Relaxed structures from a DFT study of N on O's site next to Sr on Hf's site in HfO2 (Pca21); on the O site with 3 Hf at a mean 2.10 Å

They can include metastable forms, forms that only their symmetry keeps from distorting, and reference structures, such as a clean host or a free molecule. Many lattices were held, and may come from another functional. Learned potentials proposed many of the starting structures, and made any amorphous part.

A supercell with the defect (47 Hf, 1 N, 95 O and 1 Sr atoms, net moment 1 μB), relaxed in HSE06:
144
Lattice="-5.2461 -10.0602 5.0588 -5.2461 5.0301 -10.1176 5.2461 -5.0301 -10.1176" pbc="T T T"
Hf -0.069 -1.12 -17.93
O -1.533 -4.961 -16.551
O -1.32 0.004 -16.438
N -1.128 -1.312 -16.053
Hf -2.466 -6.208 -15.175
Sr -0.003 -3.625 -15.19
Hf -2.888 -1.389 -14.795
O -3.922 -5.211 -13.916
O -1.324 0.178 -13.908
O -1.375 -4.94 -13.828
O -3.985 -0.06 -13.807
O -4.351 -2.651 -13.584
O -4.545 -7.894 -13.388
O -1.916 -7.251 -13.37
O -1.819 -2.281 -13.334
O 0.766 -2.781 -13.06
Hf -0.173 -6.184 -12.66
Hf -2.791 -8.881 -12.64
Hf -5.44 -6.235 -12.642
Hf -2.798 -3.961 -12.619
Hf 2.42 -3.856 -12.624
Hf -0.183 -1.13 -12.577
Hf -2.798 1.236 -12.618
O -4.054 -10.216 -11.425
O -1.399 -9.86 -11.397
O -4.038 -5.235 -11.38
O 3.84 -4.831 -11.381
O -4.033 -0.191 -11.375
O -1.423 0.211 -11.359
O 1.206 -5.23 -11.338
O -1.398 -4.829 -11.341
O -5.987 -7.296 -10.869
O -3.339 -2.861 -10.862
O -5.953 -2.196 -10.882
O -3.331 -7.89 -10.806
O -0.711 -7.198 -10.83
O -0.699 -2.127 -10.751
O -3.329 2.187 -10.832
O 1.959 -2.906 -10.696
Hf -2.422 -11.225 -10.13
Hf -5.041 -8.888 -10.052
Hf 0.173 -8.883 -10.134
Hf -2.427 -6.212 -10.084
Hf 2.788 -6.197 -10.117
Hf -5.064 -3.848 -10.091
Hf 0.169 -3.846 -10.109
Hf -2.47 -1.17 -10.098
Hf -5.074 1.164 -10.127
O -3.855 -10.255 -8.855
O -6.449 -4.858 -8.87
O 4.021 -4.795 -8.873
O -3.854 -0.172 -8.884
O -6.46 0.178 -8.894
O -1.215 -9.84 -8.85
O -3.83 -5.215 -8.85
O 1.405 -5.23 -8.81
O -1.205 -4.84 -8.833
O -1.217 0.186 -8.849
O -7.143 -2.199 -8.36
O -1.908 -12.234 -8.332
O -4.539 -7.897 -8.295
O 0.704 -7.886 -8.321
O -7.15 -7.176 -8.305
O -1.923 -7.19 -8.281
O 3.378 -7.214 -8.33
O -4.536 -2.86 -8.299
O -1.927 -2.164 -8.289
O -4.54 2.153 -8.322
O 0.693 -2.881 -8.247
Hf 2.438 -8.917 -7.661
Hf -0.193 -11.246 -7.615
Hf -2.787 -8.889 -7.575
Hf -5.402 -6.18 -7.586
Hf -0.164 -6.2 -7.571
Hf -8.036 -3.852 -7.603
Hf -2.795 -3.843 -7.558
Hf 2.37 -3.832 -7.576
Hf -0.196 -1.15 -7.574
Hf -5.405 -1.15 -7.556
Hf -2.789 1.163 -7.576
O 1.161 -10.27 -6.351
O -9.269 -5.21 -6.351
O -3.916 -0.279 -6.397
O -4.024 -10.235 -6.302
O -1.425 -9.876 -6.325
O -4.023 -5.221 -6.324
O 1.193 -5.224 -6.255
O -6.632 -4.834 -6.345
O -1.408 -4.843 -6.315
O -1.363 0.234 -6.322
O -3.241 2.308 -5.929
O -0.717 -12.213 -5.783
O 1.961 -7.989 -5.833
O -3.32 -7.892 -5.771
O -5.935 -7.203 -5.805
O -0.684 -7.212 -5.783
O -8.577 -2.863 -5.802
O 1.916 -2.884 -5.769
O -5.95 -2.173 -5.764
O -0.727 -2.136 -5.78
O -3.312 -2.888 -5.73
Hf 0.178 -13.886 -5.107
Hf 0.143 -8.947 -5.109
Hf -7.649 -6.2 -5.08
Hf -2.451 -6.201 -5.058
Hf -2.502 -1.115 -5.052
Hf -2.463 -11.242 -5.038
Hf -5.074 -8.877 -5.033
Hf -5.068 -3.846 -5.047
Hf 0.12 -3.798 -5.044
O -9.051 -5.194 -3.856
O -3.848 -10.259 -3.785
O -1.218 -9.862 -3.788
O -3.845 -5.24 -3.799
O -6.455 -4.85 -3.806
O -1.263 -4.825 -3.797
O -1.222 0.2 -3.806
O -3.832 -0.219 -3.72
O -7.124 -7.213 -3.307
O -1.878 -7.225 -3.26
O 0.713 -2.785 -3.262
O -1.942 -12.22 -3.214
O -4.518 -7.895 -3.242
O -4.555 -2.873 -3.229
O -1.915 -2.168 -3.227
Hf -2.794 -8.903 -2.518
Hf -5.413 -6.203 -2.534
Hf -0.232 -6.161 -2.504
Hf -2.817 -3.84 -2.539
Hf -0.194 -1.141 -2.528
O -4.016 -10.263 -1.268
O -1.398 -9.904 -1.261
O -4.021 -5.211 -1.281
O -1.406 -4.837 -1.28
O -3.313 -7.905 -0.729
O -5.891 -7.159 -0.701
O -3.319 -2.865 -0.705
O -0.691 -2.14 -0.69
Hf -2.457 -11.234 0.006
Hf -5.073 -8.882 0
Hf -2.449 -6.218 -0.003
O -3.828 -10.227 1.243
O -3.853 -5.244 1.232
O -4.537 -7.895 1.816
